Within rVV10, an isolated sheet of GeSb2S2Te2 is found to have a lowest optical phonon at the zone centre (negative if imaginary) of 30.81 cm⁻¹.
Within DFT-r2SCAN, a sheet of ZrTiSe2Te2 is found to have a lowest optical phonon at the zone centre (negative if imaginary) of 51.67 cm⁻¹.
Within PET-OMat-S+D3(BJ) (machine-learned potential), indium oxybromide (InOBr) [#59] (uniaxial [010] strain of +1.5%) is found to have a lowest optical phonon at the zone centre (negative if imaginary) of 50.96 cm⁻¹.
ω-titanium (biaxially strained by +3% in the (10-10) plane) was studied in DFT (LDA), where its lowest optical phonon at the zone centre (negative if imaginary) equals 110.3 cm⁻¹.
ZrSiC2 [P63mc] was studied in SevenNet-0 (machine-learned potential), where its lowest optical phonon at the zone centre (negative if imaginary) equals 68.06 cm⁻¹.
HgZnSe2 [#156] was studied in Stillinger-Weber (force field), where its lowest optical phonon at the zone centre (negative if imaginary) equals 23.35 cm⁻¹.
cubic perovskite potassium nickel trifluoride (biaxially strained by +1.6% in the (001) plane) was studied in RPBE (remark: doubtful), where its lowest optical phonon at the zone centre (negative if imaginary) equals 115.8 cm⁻¹.
Within DFT-r2SCAN, antifluorite beryllium carbide is found to have a lowest optical phonon at the zone centre (negative if imaginary) of 632.0 cm⁻¹.
Within PET-OMAD-S (machine-learned potential), ε-TiH2 [I4/mmm] (-1.6% biaxial strain in the (001) plane) is found to have a lowest optical phonon at the zone centre (negative if imaginary) of 1177 cm⁻¹.
TiRuNi2Si8 [Cmmm] was studied in PET-OMat-S (machine-learned potential), where its lowest optical phonon at the zone centre (negative if imaginary) equals -46.85 cm⁻¹.
Within PBE+D3(BJ), platinum diantimonide (PtSb2) [#164] is found to have a lowest optical phonon at the zone centre (negative if imaginary) of 113.5 cm⁻¹.
B2NP [R3m] (+2% biaxial strain in the (0001) plane, other dimensions held) was studied in PET-MAD-S 1.6 (machine-learned potential), where its lowest optical phonon at the zone centre (negative if imaginary) equals 310.1 cm⁻¹.
K4ZnBiAs [R3m] (-0.5% biaxial strain in the (10-10) plane) was studied in PET-OMAD-S (machine-learned potential), where its lowest optical phonon at the zone centre (negative if imaginary) equals 17.85 cm⁻¹.
Within AM05, ThPdSn [#216] (lattice parameters set to ThNiSn values) is found to have a lowest optical phonon at the zone centre (negative if imaginary) of 162.8 cm⁻¹.
Within DFT-r2SCAN, ruthenium (Ru) (biaxially strained by -3.6% in the (11-20) plane) is found to have a lowest optical phonon at the zone centre (negative if imaginary) of 214.9 cm⁻¹.
cadmium chloride (CdCl2) [#166] (uniaxial [1-100] strain of -0.75%) was studied in DFT (LDA), where its lowest optical phonon at the zone centre (negative if imaginary) equals 143.5 cm⁻¹.